Simulation summary

r²SCAN+rVV10 run on Li2SrAl2O2N2 (P42/m) finished: energy of formation = -2.08 eV per atom
r2SCAN run on PdBa₂O₂N (Immm, no. 71) finished: energy of formation = -1.56 eV per atom
PBEsol run on RbPd2 (Fd-3m) finished: net moment = 0.00 μB per atom
r²SCAN+rVV10 run on BiS2 (C2/m) finished: density = 6.29 g/cm³, energy above competing phases = 11 meV/atom, cohesive energy = 3.27 eV/atom
r2SCAN run on CaBiZnO2(AsO4) (Pnma), (101) surface finished: surface energy = 0.78 J/m²
HSE06 run on Cu2InBS4 (I-4) finished: energy of formation = -0.53 eV per atom
r²SCAN+rVV10 run on Tl2Cd13Te16 (P-4m2) finished: energy of formation = -0.45 eV per atom
r²SCAN+rVV10 run on SnSrGe (P3m1, no. 156) finished: volume = 28.8 Å³ per atom